- cassiterite (SnO2), C dopant on an O site, charge +3, spin 1/2, about C1 symmetry, nucleus: Sn with 5 O at 2.00 to 2.04 Å, 2.81 Å from the atom with the most spin: DFT-HSE06 (remark: this charge is never the stable one; a lower, rearranged state exists; the isotropic part lacks core polarization) ¹¹⁹Sn isotropic hyperfine parameter -332 MHz, anisotropic part (A∥ − a)/2 of the ¹¹⁹Sn hyperfine interaction -36.7 MHz